Calculated properties

PBE run on rock-salt ZrN (Fm-3m), As substituting for N, 1 in 16 finished: DOS near E_F (about ±0.4 eV) = 0.323 states/eV per atom
PBEsol run on Hf3TaTi4Si8 (Pm), neutral Hf on the Ti site (site 3 of 4), 32 atoms per supercell finished: DOS near E_F (about ±0.4 eV) = 0.384 states/eV per atom
PBEsol run on SnSi5GeC5 (Pm) finished: DOS near E_F (about ±0.4 eV) = 0.079 states/eV per atom
PBE run on Hf4CN (Cmmm), vanadium substitutional on Hf (next to 1 C and 2 N), with 6.25% vanadium finished: DOS near E_F (about ±0.4 eV) = 0.495 states/eV per atom
r²SCAN run on Ti5Nb (P6/mmm) finished: DOS near E_F (about ±0.4 eV) = 1.150 states/eV per atom
PBE run on TiCoSi (P31m) finished: DOS near E_F (about ±0.4 eV) = 0.743 states/eV per atom
rev-vdW-DF2 run on TaSn2Se6 (P-3m1), Sc substituting for Sn, 1 in 8 finished: DOS near E_F (about ±0.4 eV) = 0.328 states/eV per atom
PBEsol run on A15 Mo3Pt, neutral vacant Mo site, 32 atoms per supercell finished: DOS near E_F (about ±0.4 eV) = 0.986 states/eV per atom
LDA run on MoAlB MAB phase, N substitutional on B, 1 of 10 replaced finished: DOS near E_F (about ±0.4 eV) = 0.258 states/eV per atom
PBE run on ordered Sn0.5Ge0.5 (I-4m2), biaxially strained by +1.5% in the (001) plane finished: DOS near E_F (about ±0.4 eV) = 0.074 states/eV per atom
PBE run on Ba3HfPb2O9 (P4/mmm), neutral O vacancy (site 2 of 4), 30-atom cell (remark: doubtful) finished: DOS near E_F (about ±0.4 eV) = 0.064 states/eV per atom
AM05 run on ordered Ge0.75Sn0.25 (P3m1) finished: DOS near E_F (about ±0.4 eV) = 0.115 states/eV per atom
PBEsol run on face-centered cubic Ru (remark: doubtful: the k-mesh, or the interpolation on it, may be too coarse) finished: DOS near E_F (about ±0.4 eV) = 1.008 states/eV per atom
r2SCAN+rVV10 run on Pd6GeSi2 (P3), neutral vacant Si site (site 2 of 2), 27 atoms per supercell finished: DOS near E_F (about ±0.4 eV) = 0.333 states/eV per atom
PBE run on CaCuO2 (P4/mmm), neutral Ca on the Cu site, 32 atoms per supercell finished: DOS near E_F (about ±0.4 eV) = 0.161 states/eV per atom
r²SCAN run on Co3Ni2Si10 (C2/m), Al substitutional on Co (site 2 of 2), 1 of 6 replaced finished: DOS near E_F (about ±0.4 eV) = 0.236 states/eV per atom